Computed values

r²SCAN with a full core hole predicts that an O atom (of a hydroxyl; neighbours Ga at 1.88 Å (which has 4 O), Zn at 2.09 Å (5 O), Zn at 2.25 Å (5 O); H at 0.974 Å; 0.97 Å from the defect) at interstitial H (charge +1; as a hydroxyl; nearest metals Ga at 2.4 Å, Zn at 2.5 Å, Zn at 2.7 Å, Zn at 2.8 Å and Ga at 3.0 Å) in InGaZnO4 in the amorphous phase (remark: such values missed their lab check; a learned potential made the glass) has a shift of the onset of the O K-edge absorption (relative to the same atom without the defect) of 2.36 eV and a shift of the centroid of the O K-edge absorption (relative to the same atom without the defect) of 0.68 eV.